DFT results

intermediate IM2 in the Ge-O bond-breaking reaction of HF2⁻(aq) with the GeO2 model cluster Ge(OH)3-OGe(OH)3, 4 further explicit waters, etchant at 1 mol/L, associative path; at this point: adduct / B3LYP-D4/C-PCM / Ge-O distance (bond to the leaving group): 1.995 Å / Ge-F distance (new bond): 1.847 Å / angle between the new bond and the bond to the leaving group: 175 degrees
first transition state in water of acid Ge-O bond hydrolysis in Ge(OGeH3)(OH)2-OGeH3, cluster model of GeO2, with H3O⁺, 3 further explicit waters, etchant at 1 mol/L, associative path; at this point: Ge-O forms and H transfer / B3LYP-D4/C-PCM / Ge-O distance (bond to the leaving group): 1.858 Å / magnitude of the imaginary frequency: 506 cm-1 / Ge-O distance (forming bond): 2.316 Å / angle between the forming bond and the bond to the leaving group: 174 degrees
intermediate in the aqueous cleavage of the Ge-O bond of Ge(GeH3)3-OH (a cluster model of germanium) by water, 3 further explicit waters, in pure water, associative path; at this point: adduct / B3LYP-D4/C-PCM / Ge-O distance (bond to the leaving group): 2.240 Å